Pca2_1 ZrO2 (111) slab in vacuum (5 cation layers), P along c, adsorption of 1 NH2⁻ on the P+ surface and 1 H⁺ on the P− surface per 46 Å² by r2SCAN+rVV10 (remark: not checked against measurements; sensitive to the arrangement of H) => E_vac(P+ face) − E_vac(P− face) 0.05 eV, change in ionization potential relative to the bare film (from the bulk VBM, averaged over both surfaces) -0.94 eV
F/NH-terminated amorphous Si3N4 (4.3 F nm⁻², 4.3 NH nm⁻²), reaction Ru(tmm)(CO)3 → Ru(tmm)(CO)2* + CO (Ru(tmm)(CO)3 = tricarbonyl(trimethylenemethane)ruthenium), 1.16 nm² supercell by optB88-vdW//r2SCAN+rVV10 (remark: r2SCAN+rVV10 missed its lab check on barriers; its edge-sharing tetrahedra may be unusually reactive; one patch of a glass that a learned potential made; the slab has a lower form) => activation barrier from the adsorbed state 1.82 eV, transition-state energy relative to the separated reactants 1.00 eV
tetragonal (P42/nmc) HfO2 with Al on 3.12% of the cation sites and Ta on 3.12% of the cation sites, stress-free, one quasi-random Hf30AlTaO64 cell by DFT-PBEsol (remark: the same calculation in r2SCAN+rVV10 missed its lab check; the tetragonal cell is distorted, and is tetragonal only on average) => E − E_Pca2_1 50.0 meV per formula unit
amorphous-phase InGaZnO4, Zn atom (bonded to 4 O; 2.97 Å from the defect) at interstitial H (charge +1; as a hydroxyl; nearest metals Ga at 2.4 Å, In at 2.6 Å, Ga at 2.8 Å, Ga at 2.9 Å and Zn at 3.0 Å) by DFT (r2SCAN) (remark: not checked against measurements; a learned potential made the glass; includes a lasting rearrangement of the glass; without the cell's charged background, about 0.2 eV higher per unit of positive charge; with the core hole its sign may differ) => initial-state ΔBE(Zn 1s) vs. the Zn mean in the defect-free film 0.32 eV, ΔE_B(Zn 1s, initial state) with respect to the same site in the defect-free cell 0.08 eV